First-principles data

With PBE+D3, we obtain for the (11-20) surface plane of CaZn2As2 (P-3m1) (4.2 Å slab) (remark: doubtful: it includes the strain energy of another functional's geometry) a surface formation energy of 0.80 J/m². With PBE+D3, we obtain for CaMg4O5 (R-3m) a calculated maximum bandgap in the neighbourhood of the Fermi energy of 4.341 eV and a calculated occupied-unoccupied gap of 4.341 eV. With DFT-PBE, we obtain for AgCuAu3Sn3 (Pm) an a of 5.529 Å, a b-axis lattice constant of 4.309 Å and a cell parameter along the c axis of 7.385 Å. Calculations on an isolated sheet of HfZrSe2Te2 (P2/m) (1-layer) with PBE+D3(BJ) yield an energy of cleavage of 0.47 J/m². With LAK, we obtain for neutral C_i in MoN (P63/mmc) (32-atom supercell) a mean density of states in a window of roughly ±0.4 eV centred on E_F of 0.377 states/eV per atom. Calculations on ZrTi3O8 (Cm) with SevenNet-0+D3(BJ) (machine-learned potential) yield an enthalpy of formation of -3.14 eV/atom. With DFT-PBEsol, we obtain for the (0001) surface plane of hcp Rh (8.7 Å slab) an average nearest-neighbor distance ⟨d_NN⟩ of 2.648 Å, a film thickness measured between the outermost atomic centers of 6.440 Å and a shortest interatomic distance of 2.648 Å. Calculations on an isolated sheet of VSe2 (P-3m1) (layer count 4) with PBE+D3(BJ) (remark: not the ground state) yield an average nearest-neighbor distance ⟨d_NN⟩ of 2.473 Å, a thickness between the outermost atoms of 21.16 Å and a mean interlayer distance of 5.994 Å. Calculations on neutral O_i in Cd5S4Se (R3m) (relative to the pure elements, supercell of 30 atoms) with MACE-MPA-0+D3(BJ) (machine-learned potential) yield a defect formation enthalpy ΔH_f of -0.26 eV. With BLYP, we obtain for the (100) surface plane of Ga5PAs2Sb2 (Imm2) (6.3 Å slab) an ionization potential of 4.53 eV. Calculations on LiAg (I41/amd) with PBEsol+D3 (remark: doubtful: it includes the strain energy of another functional's geometry) yield an enthalpy of formation of -0.12 eV/atom. With PBE+D3(BJ), we obtain for Sn4Pt4S4SbSe11 (P3m1) a mean density of states in a window of roughly ±0.4 eV centred on E_F of 0.290 states/eV per atom. With DFT-PBEsol, we obtain for the (0001) surface of K3P (P63/mmc) (4.9 Å film) an ionization potential of 2.03 eV. Calculations on a (111) film of Ag (about 12 Å thick, with Al for the outermost Ag) with PW91 yield a mean density of states in a window of roughly ±0.2 eV centred on E_F of 0.338 states/eV per atom. Calculations on Ge2Sb4SeTe7 (Cm) with HSE06@PBE (remark: doubtful: the step to a band edge, which was taken from another method's bands, may not hold here) yield a calculated energy gap of 0.40 eV. With DFT-PBEsol, we obtain for the (111) surface plane of L12 TiZn3 (Pm-3m) (4.5 Å slab) a work function of 4.46 eV. With PET-MAD-S 1.6 (machine-learned potential), we obtain for the (100) surface plane of NbAs2 (C2/m) (4.1 Å slab) a surface formation energy of 1.10 J/m². With DFT (r2SCAN), we obtain for neutral Hf_Ge (site 2 of 2) in HfZrGe2O8 (C2) (relative to the pure elements, supercell of 24 atoms) (remark: doubtful) a defect formation enthalpy ΔH_f of -5.38 eV. Calculations on the (11-20) surface plane of TiTaCN (R3m) (6.1 Å slab) with DFT (r2SCAN) yield a mean density of states in a window of roughly ±0.2 eV centred on E_F of 0.417 states/eV per atom. Calculations on In_Cd in CdGeN2 (R3m) (sublattice concentration 1/7) with DFT-PBE yield an a of 3.381 Å, a cell parameter along the c axis of 17.21 Å, a doped-site bond distance d_avg, averaged over the 4 nearest neighbours of 2.150 Å and a ΔV_atom/V_atom of 0.774 %. With DFT (LDA), we obtain for a thin (100)-oriented layer of Ta3Ga2 (~10 Å thick, outermost Ga replaced by Pb) a mean density of states in a window of roughly ±0.2 eV centred on E_F of 0.621 states/eV per atom. With DFT-PBEsol, we obtain for the (010) surface plane of Ba2SrSi6 (C2/m) (4.0 Å slab) an average nearest-neighbor distance ⟨d_NN⟩ of 2.680 Å, a film thickness measured between the outermost atomic centers of 2.579 Å and a shortest interatomic distance of 2.282 Å. Calculations on a neutral Sb vacancy (site 3 of 3) in Al2AsSb (P1) (24-atom cell) with RPBE yield a calculated occupied-unoccupied gap of 0.000 eV. With vdW-DF-cx, we obtain for the (001) surface plane of GeSi3 (C2/m) (13.4 Å layer with hydrogen surface passivation) an ionization potential of 4.79 eV. Calculations on neutral V_Sc in ScAgSn (P31m) (relative to the pure elements, supercell of 27 atoms) with DFT-PBEsol yield a defect formation enthalpy ΔH_f of 2.69 eV. With MACE-MPA-0 (machine-learned potential), we obtain for Ga5P3As2 (R3m) (remark: without LO-TO splitting) a maximum zone-center phonon frequency (no LO-TO splitting) of 357 cm^-1. With DFT-PBEsol, we obtain for an isolated sheet of GeSb2Te4 an ionization potential of 4.83 eV. Calculations on the (010) surface plane of CrSb2 (Pnnm) (6.9 Å slab) with DFT-PBE (remark: not the ground state) yield a surface formation energy of 0.74 J/m². With DFT-PBEsol, we obtain for the (11-20) surface plane of TiIn (P-6m2) (7.7 Å slab) a net spin moment of 0.21 μB/atom. With DFT-PBEsol, we obtain for Sr_Ba in Ba2TiNbO6 (P4/mmm) (sublattice concentration 1/6) (remark: doubtful: it includes the strain energy of another functional's geometry) a ΔE_sub of 0.01 eV. Calculations on neutral Cu_i in SrCuP (P63/mmc) (relative to the pure elements, supercell of 24 atoms) with DFT-PBE (remark: doubtful: it includes the strain energy of another functional's geometry) yield a defect formation enthalpy ΔH_f of 2.90 eV. Calculations on the (110) surface plane of TiSiO4 (I41md) (6.6 Å slab) with revPBE yield an ionization potential of 7.41 eV.